Relaxed structures from a DFT study of B on Si's site next to B on Si's site in SiC (P63mc); 4H polytype

They can include metastable forms, forms that only their symmetry keeps from distorting, and reference structures, such as a clean host or a free molecule. Many lattices were held, and may come from another functional. Learned potentials proposed many of the starting structures, and made any amorphous part.

A supercell with the defect (2 B, 48 C and 46 Si atoms, charge -1, net moment 1 μB), relaxed in r2SCAN:
96
Lattice="9.2337 5.3311 0 -9.2337 5.3311 0 0 5.3311 10.0772" pbc="T T T"
Si -1.544 2.663 0.001
Si 1.548 2.662 0.005
Si -3.076 5.347 0.032
Si 0.004 5.326 0.006
Si 3.114 5.323 0.036
Si 6.123 5.324 0.032
Si -4.584 7.983 0.033
Si -1.56 7.984 0.043
Si 1.538 7.989 0.003
Si -0.013 10.653 0.009
C -1.545 2.664 1.892
C 1.562 2.658 1.894
C -6.171 5.317 1.887
C 0.026 5.32 1.895
C 3.198 5.29 1.946
C 6.029 5.288 1.943
C -3.071 5.411 1.918
C -4.478 7.758 1.89
C -1.636 7.935 1.93
C 1.527 7.979 1.893
C 4.618 8.018 1.888
C -0.043 10.641 1.898
Si -0.001 1.77 2.522
Si 1.588 4.439 2.533
Si -4.597 4.481 2.516
Si -1.548 4.471 2.521
Si -6.116 7.103 2.526
B -3.067 7.115 2.517
Si -0.044 7.103 2.521
Si 3.088 7.112 2.527
Si 6.141 7.108 2.524
Si -1.62 9.725 2.532
Si 1.518 9.763 2.521
B 4.619 4.769 2.631
C -3.072 7.112 4.292
C -4.617 9.822 4.275
C -1.536 4.449 4.414
C 1.54 4.441 4.424
C -6.157 7.112 4.412
C 0.002 7.108 4.419
C 3.077 7.121 4.417
C 6.158 7.122 4.416
C -1.543 9.773 4.422
C 1.536 9.777 4.417
C 4.615 9.781 4.412
C -0.001 12.441 4.417
Si -4.587 8.021 4.933
Si -0.001 5.334 5.04
Si 3.087 5.333 5.013
Si -3.079 5.37 4.997
Si -7.692 7.995 5.04
Si -1.565 7.982 5.005
Si 1.536 8.001 5.04
Si 4.617 8.01 5.038
Si 7.694 8.008 5.037
Si -3.085 10.664 5.011
Si -0.007 10.662 5.038
Si 3.08 10.668 5.035
C -0.003 5.33 6.935
C -4.61 8.016 6.872
C -1.546 7.992 6.917
C 1.542 7.999 6.933
C 4.618 8.001 6.928
C -6.152 10.663 6.91
C -3.083 10.665 6.909
C 0 10.662 6.931
C 3.079 10.663 6.928
C 6.154 10.673 6.906
C -1.541 13.331 6.927
C 1.537 13.324 6.933
Si -6.149 8.886 7.538
Si -3.081 8.892 7.546
Si 4.62 11.569 7.534
Si -1.55 6.221 7.562
Si 1.538 6.218 7.555
Si -0.007 8.882 7.555
Si 3.085 8.888 7.572
Si 6.155 8.898 7.556
Si 1.544 11.546 7.569
Si -4.616 11.552 7.551
Si -1.544 11.553 7.558
Si -0.005 14.214 7.57
C -6.158 8.884 9.442
C -4.616 11.543 9.442
C 4.617 11.565 9.438
C -1.557 6.211 9.47
C 1.533 6.215 9.455
C -3.078 8.896 9.452
C 0.001 8.879 9.454
C 3.097 8.878 9.478
C 6.157 8.891 9.452
C -1.538 11.549 9.453
C 1.555 11.537 9.473
C -0.01 14.205 9.469
Si -4.614 8.006 10.073
Si -6.155 10.66 10.073

A supercell with the defect (2 B, 48 C and 46 Si atoms, charge -1, net moment 1 μB), relaxed in HSE06:
96
Lattice="9.2337 5.3311 0 -9.2337 5.3311 0 0 5.3311 10.0772" pbc="T T T"
Si -1.544 2.664 0.001
Si 1.548 2.662 0.005
Si -3.076 5.348 0.033
Si 0.004 5.326 0.006
Si 3.115 5.323 0.036
Si 6.122 5.324 0.032
Si -4.583 7.981 0.031
Si -1.56 7.983 0.044
Si 1.538 7.989 0.002
Si -0.013 10.653 0.009
C -1.546 2.665 1.892
C 1.562 2.658 1.895
C -6.172 5.316 1.887
C 0.027 5.319 1.895
C 3.2 5.29 1.947
C 6.026 5.288 1.944
C -3.07 5.418 1.922
C -4.474 7.748 1.889
C -1.641 7.931 1.932
C 1.526 7.978 1.893
C 4.618 8.02 1.888
C -0.045 10.641 1.899
Si -0.001 1.77 2.522
Si 1.589 4.439 2.533
Si -4.596 4.483 2.516
Si -1.548 4.471 2.52
Si -6.117 7.1 2.525
B -3.062 7.107 2.518
Si -0.045 7.102 2.521
Si 3.088 7.113 2.527
Si 6.14 7.108 2.525
Si -1.622 9.724 2.533
Si 1.517 9.762 2.521
B 4.618 4.781 2.634
C -3.072 7.112 4.286
C -4.617 9.824 4.272
C -1.536 4.449 4.414
C 1.54 4.441 4.424
C -6.157 7.112 4.412
C 0.002 7.108 4.419
C 3.077 7.122 4.418
C 6.158 7.122 4.416
C -1.543 9.773 4.422
C 1.536 9.777 4.417
C 4.616 9.781 4.412
C -0.001 12.44 4.417
Si -4.586 8.021 4.929
Si -0.001 5.334 5.04
Si 3.088 5.333 5.012
Si -3.079 5.371 4.996
Si -7.692 7.995 5.04
Si -1.566 7.982 5.004
Si 1.536 8.001 5.04
Si 4.617 8.01 5.038
Si 7.694 8.008 5.037
Si -3.085 10.665 5.011
Si -0.007 10.662 5.037
Si 3.08 10.668 5.035
C -0.004 5.33 6.936
C -4.609 8.016 6.87
C -1.546 7.992 6.917
C 1.542 7.999 6.934
C 4.618 8.001 6.928
C -6.152 10.663 6.91
C -3.083 10.665 6.909
C 0 10.663 6.931
C 3.079 10.663 6.928
C 6.154 10.673 6.905
C -1.541 13.331 6.927
C 1.537 13.324 6.933
Si -6.149 8.886 7.538
Si -3.081 8.893 7.545
Si 4.62 11.569 7.533
Si -1.551 6.221 7.562
Si 1.538 6.218 7.555
Si -0.007 8.882 7.554
Si 3.085 8.888 7.573
Si 6.155 8.898 7.556
Si 1.544 11.546 7.569
Si -4.616 11.552 7.551
Si -1.544 11.553 7.557
Si -0.005 14.213 7.57
C -6.158 8.884 9.441
C -4.616 11.542 9.441
C 4.617 11.565 9.438
C -1.558 6.212 9.471
C 1.533 6.215 9.455
C -3.078 8.897 9.453
C 0.001 8.879 9.454
C 3.097 8.879 9.479
C 6.157 8.891 9.452
C -1.538 11.549 9.453
C 1.555 11.536 9.473
C -0.011 14.205 9.47
Si -4.614 8.006 10.073
Si -6.156 10.66 10.073

A supercell with the defect (2 B, 48 C and 46 Si atoms, charge -1, net moment 1 μB), relaxed in PBEsol:
96
Lattice="9.2337 5.3311 0 -9.2337 5.3311 0 0 5.3311 10.0772" pbc="T T T"
Si -1.547 2.669 0.002
Si 1.547 2.665 0.003
Si -6.151 5.34 0
Si 0.002 5.33 0.002
Si 3.107 5.318 0.042
Si 6.131 5.321 0.037
Si -3.081 5.363 0.038
Si -1.565 7.987 0.04
Si 1.539 7.992 0.004
Si -0.011 10.657 0.006
Si -4.589 8.012 0.08
C -1.556 2.665 1.893
C 1.555 2.658 1.893
C -6.156 5.348 1.89
C 0.02 5.321 1.892
C 3.202 5.255 1.938
C 6.041 5.259 1.932
C -3.08 5.452 1.927
C -1.647 7.927 1.933
C 1.535 7.979 1.895
C 4.619 8.014 1.888
C -0.034 10.641 1.897
C -4.491 8.024 1.973
Si -0.004 1.775 2.522
Si 1.585 4.443 2.523
Si -4.598 4.493 2.52
Si -1.562 4.484 2.521
B 4.628 4.471 2.548
Si -0.046 7.108 2.521
Si 3.096 7.076 2.521
Si 6.13 7.077 2.519
Si -6.09 7.156 2.525
B -3.1 7.185 2.538
Si -1.615 9.733 2.524
Si 1.532 9.775 2.522
C -3.077 7.116 4.279
C -4.616 9.781 4.275
C -1.538 4.444 4.413
C 1.54 4.439 4.418
C -6.156 7.109 4.416
C 0.002 7.104 4.418
C 3.082 7.109 4.412
C 6.153 7.107 4.41
C -1.541 9.769 4.416
C 1.54 9.773 4.415
C 4.617 9.778 4.412
C -0.001 12.437 4.415
Si 0.002 5.328 5.04
Si 3.107 5.313 5.004
Si -3.077 5.369 4.998
Si -7.69 7.993 5.041
Si -4.587 8.012 4.962
Si -1.564 7.979 5.005
Si 1.541 7.991 5.037
Si 4.619 7.999 5.036
Si 7.692 7.998 5.034
Si -3.1 10.643 5.003
Si -0.005 10.656 5.037
Si 3.082 10.665 5.039
C -0.004 5.328 6.934
C -4.61 8.006 6.889
C -1.548 7.992 6.915
C 1.543 7.996 6.93
C 4.618 8.001 6.923
C -6.147 10.662 6.911
C -3.087 10.663 6.909
C 0 10.661 6.929
C 3.079 10.661 6.929
C 6.154 10.673 6.904
C -1.543 13.328 6.923
C 1.536 13.324 6.934
Si -6.148 8.886 7.544
Si 4.62 11.563 7.545
Si -1.549 6.221 7.562
Si 1.542 6.215 7.552
Si -3.082 8.893 7.552
Si -0.006 8.88 7.552
Si 3.086 8.885 7.573
Si 6.153 8.896 7.555
Si 1.544 11.546 7.569
Si -4.616 11.558 7.562
Si -1.547 11.55 7.553
Si -0.007 14.211 7.569
C -6.157 8.89 9.447
C 6.156 8.892 9.447
C -1.539 11.552 9.449
C 4.617 11.561 9.445
C -1.555 6.217 9.466
C 1.534 6.216 9.452
C -3.08 8.905 9.458
C 0 8.881 9.451
C 3.094 8.88 9.471
C 1.554 11.541 9.471
C -4.616 11.569 9.461
C -0.012 14.206 9.47
Si -4.615 8.005 10.075

A supercell with the defect (2 B, 48 C and 46 Si atoms, charge -1, net moment 1 μB), relaxed in RPBE:
96
Lattice="9.2337 5.3311 0 -9.2337 5.3311 0 0 5.3311 10.0772" pbc="T T T"
Si -1.546 2.668 0.002
Si 1.547 2.665 0.003
Si -6.151 5.34 0
Si 0.002 5.33 0.002
Si 3.106 5.318 0.041
Si 6.132 5.322 0.036
Si -3.08 5.362 0.036
Si -1.564 7.987 0.04
Si 1.539 7.992 0.004
Si -0.011 10.657 0.006
Si -4.589 8.011 0.076
C -1.555 2.664 1.893
C 1.555 2.658 1.893
C -6.157 5.346 1.89
C 0.02 5.321 1.892
C 3.2 5.256 1.938
C 6.042 5.26 1.932
C -3.08 5.446 1.925
C -1.645 7.928 1.933
C 1.535 7.979 1.895
C 4.619 8.013 1.888
C -0.034 10.641 1.897
C -4.492 8.012 1.969
Si -0.003 1.775 2.522
Si 1.584 4.443 2.523
Si -4.599 4.492 2.521
Si -1.561 4.483 2.521
Si -0.045 7.108 2.522
Si 3.095 7.077 2.522
Si 6.131 7.079 2.52
Si -6.092 7.153 2.526
B -3.098 7.187 2.539
Si -1.613 9.734 2.524
Si 1.532 9.774 2.522
B 4.628 4.486 2.552
C -3.077 7.117 4.281
C -4.616 9.782 4.277
C -1.539 4.444 4.413
C 1.539 4.439 4.418
C -6.157 7.109 4.417
C 0.002 7.104 4.418
C 3.081 7.109 4.412
C 6.154 7.108 4.41
C -1.541 9.77 4.416
C 1.54 9.773 4.415
C 4.616 9.777 4.412
C -0.001 12.437 4.415
Si 0.002 5.328 5.04
Si 3.106 5.314 5.004
Si -3.077 5.369 4.998
Si -7.691 7.994 5.041
Si -4.588 8.012 4.962
Si -1.564 7.98 5.005
Si 1.541 7.992 5.037
Si 4.619 8 5.035
Si 7.692 7.998 5.034
Si -3.1 10.644 5.004
Si -0.005 10.657 5.037
Si 3.081 10.666 5.038
C -0.004 5.328 6.934
C -4.61 8.006 6.889
C -1.548 7.992 6.915
C 1.543 7.996 6.93
C 4.618 8.001 6.924
C -6.148 10.662 6.911
C -3.087 10.663 6.909
C 0 10.661 6.929
C 3.079 10.661 6.929
C 6.154 10.673 6.904
C -1.543 13.328 6.923
C 1.536 13.324 6.934
Si -6.149 8.886 7.544
Si 4.619 11.563 7.545
Si -1.549 6.221 7.562
Si 1.541 6.215 7.553
Si -3.082 8.893 7.551
Si -0.006 8.88 7.552
Si 3.085 8.885 7.573
Si 6.153 8.896 7.555
Si 1.544 11.546 7.569
Si -4.616 11.558 7.561
Si -1.547 11.55 7.554
Si -0.007 14.212 7.569
C -6.157 8.89 9.447
C 6.156 8.892 9.447
C -1.539 11.552 9.449
C 4.617 11.561 9.445
C -1.555 6.216 9.466
C 1.534 6.216 9.452
C -3.08 8.905 9.458
C 0 8.881 9.452
C 3.094 8.88 9.471
C 1.553 11.541 9.471
C -4.616 11.567 9.46
C -0.012 14.206 9.47
Si -4.615 8.005 10.074
